r2SCAN with semicore states predicts that an In atom (bonded to 5 O at 2.08 to 2.22 Å) in amorphous In-Ga-Zn oxide (In:Ga:Zn = 2:1:2) (defect-free, quenched sample 5) (remark: such values missed their lab check, which had only other elements; a learned potential made the glass) has a ¹¹⁵In C_Q of 183 MHz. DFT (r2SCAN) predicts that an In atom (with a share of the trapped electrons; neighbours O at 2.14, 2.26, 2.31 and 2.35 Å; nearest metal In at 3.37 Å; 4.13 Å from the defect) at interstitial H (charge -1; as a hydroxyl; nearest metals Zn at 2.3 Å, In at 2.6 Å, In at 2.6 Å, Zn at 2.9 Å and In at 3.0 Å) in amorphous oxide with a metal composition of In:Ga:Zn = 4:1:1 (remark: such values missed their lab check, which had only other elements; a learned potential made the glass; it may ionize in a larger cell; metals trap two of the electrons, and in HSE06 such forms are almost never as stable as charge +1) has a ¹¹⁵In C_Q of -168 MHz and an electric field gradient asymmetry parameter of 0.41. HSE06 on r2SCAN geometries gives an In atom (bonded to 6 O; 2.79 Å from the defect) at interstitial H (charge -1; as a hydroxyl; nearest metals Zn at 2.5 Å, Zn at 2.7 Å, In at 2.8 Å, In at 2.8 Å and In at 3.0 Å) in amorphous In-Zn oxide (In:Zn = 1:1) (remark: such values missed their lab check, which had only other elements; a learned potential made the glass; it may ionize in a larger cell; metals trap two of the electrons, and in HSE06 such forms are almost never as stable as charge +1) a ¹¹⁵In C_Q of 179 MHz. DFT (r2SCAN) gives an In atom (bonded to 5 O; 3.84 Å from the defect) (the higher in coupling of 2 such) at an O vacancy holding one H (charge +1; as H on metal; the missing O was bonded to 1 In and 2 Ga; nearest metals Ga at 1.6 Å, In at 2.1 Å, Ga at 2.1 Å, In at 3.5 Å and Ga at 3.7 Å) in amorphous indium-gallium oxide (1:1 In:Ga) (remark: such values missed their lab check, which had only other elements; a learned potential made the glass) a ¹¹⁵In C_Q of 203 MHz and an electric field gradient asymmetry parameter of 0.23. DFT (r2SCAN) predicts that an In atom (bonded to 5 O; 3.94 Å from the defect) at an O vacancy holding one H (charge -1; as H on metal; the missing O was bonded to 3 Zn; nearest metals Zn at 1.7 Å, Zn at 1.7 Å, Zn at 2.8 Å, Zn at 3.1 Å and In at 3.1 Å) in amorphous indium-zinc oxide (1:2 In:Zn) (remark: such values missed their lab check, which had only other elements; a learned potential made the glass; it may ionize in a larger cell; metals trap two of the electrons, and in HSE06 such forms are almost never as stable as charge +1; includes a lasting rearrangement of the glass) has a ¹¹⁵In C_Q of 322 MHz and an electric field gradient asymmetry parameter of 0.74. DFT (r2SCAN) predicts that an In atom (bonded to 5 O; 3.18 Å from the defect) at interstitial H (charge -1; as a hydroxyl; nearest metals Zn at 2.5 Å, Zn at 2.6 Å, In at 2.7 Å, In at 2.8 Å and In at 3.1 Å) in amorphous oxide with a metal composition of In:Ga:Zn = 1:3:6 (remark: such values missed their lab check, which had only other elements; a learned potential made the glass; metals trap two of the electrons, and in HSE06 such forms are almost never as stable as charge +1) has a ¹¹⁵In C_Q of 174 MHz and an electric field gradient asymmetry parameter of 0.85. DFT (r2SCAN) gives an In atom (bonded to 4 O and 1 H; to 5 O without the defect; 2.26 Å from the defect) at an O vacancy holding one H (charge +1; as H on metal; the missing O was bonded to 1 In and 3 Ga; nearest metals Ga at 1.9 Å, Ga at 1.9 Å, Ga at 2.2 Å, In at 2.3 Å and Ga at 3.4 Å) in amorphous indium-gallium oxide (1:2 In:Ga) (remark: such values missed their lab check, which had only other elements; a learned potential made the glass) a ¹¹⁵In C_Q of 125 MHz and an electric field gradient asymmetry parameter of 0.88. LAK on r2SCAN geometries gives an In atom (neighbours O at 2.05, 2.07, 2.09 and 2.11 Å; nearest metal Zn at 2.83 Å; 2.69 Å from the defect) at interstitial H (charge +1; as a hydroxyl; nearest metals Ga at 2.3 Å, In at 2.6 Å, In at 2.7 Å, In at 2.9 Å and In at 2.9 Å) in amorphous oxide with a metal composition of In:Ga:Zn = 2:3:1 (remark: such values missed their lab check, which had only other elements; a learned potential made the glass) a ¹¹⁵In C_Q of -219 MHz and an electric field gradient asymmetry parameter of 0.55. HSE06 on r2SCAN geometries predicts that an In atom (neighbours O at 2.09, 2.09, 2.28, 2.31 and 2.40 Å; H at 1.89 Å; nearest metal Ga at 2.99 Å; 1.89 Å from the defect) at interstitial H (charge -1; as H on metal; nearest metals In at 1.9 Å, In at 2.0 Å, In at 2.3 Å, Ga at 3.2 Å and In at 3.3 Å) in amorphous indium-gallium oxide (2:1 In:Ga) (remark: such values missed their lab check, which had only other elements; a learned potential made the glass; usually not the lowest form at this charge) has a ¹¹⁵In C_Q of 199 MHz and an electric field gradient asymmetry parameter of 0.08. DFT (r2SCAN) gives an In atom (bonded to 5 O and 1 H; to 6 O without the defect; 1.93 Å from the defect) at an O vacancy holding two H (charge 0; as two H on metals; the missing O was bonded to 3 In; nearest metals In at 1.9 Å, In at 2.1 Å, In at 2.3 Å, In at 3.1 Å and Ga at 3.4 Å) in amorphous In-Ga-Zn oxide (In:Ga:Zn = 2:1:1) (remark: such values missed their lab check, which had only other elements; a learned potential made the glass) a ¹¹⁵In C_Q of -102 MHz and an electric field gradient asymmetry parameter of 0.52. DFT (r2SCAN) gives an In atom (with a share of the trapped electrons; neighbours O at 2.06, 2.09 and 2.13 Å; nearest metal Zn at 2.72 Å; 1.82 Å from the defect) at an O vacancy holding one H (charge -1; as H on metal; the missing O was bonded to 1 In and 2 Zn; nearest metals Zn at 1.6 Å, Zn at 1.8 Å, In at 1.8 Å, Zn at 2.8 Å and In at 2.9 Å) in amorphous In-Ga-Zn oxide (In:Ga:Zn = 1:1:4) (remark: such values missed their lab check, which had only other elements; a learned potential made the glass; metals trap two of the electrons, and in HSE06 such forms are almost never as stable as charge +1) a ¹¹⁵In C_Q of -178 MHz and an electric field gradient asymmetry parameter of 0.75. LAK on r2SCAN geometries predicts that an In atom (bonded to 5 O; 3.84 Å from the defect) at an O vacancy holding one H (charge -1; as H on metal; the missing O was bonded to 2 In and 2 Zn; nearest metals Zn at 1.7 Å, In at 1.9 Å, Zn at 2.2 Å, In at 2.4 Å and Zn at 3.3 Å) in amorphous In-Ga-Zn oxide (In:Ga:Zn = 3:1:1) (remark: such values missed their lab check, which had only other elements; a learned potential made the glass; it may ionize in a larger cell; metals trap two of the electrons, and in HSE06 such forms are almost never as stable as charge +1) has a ¹¹⁵In C_Q of 179 MHz.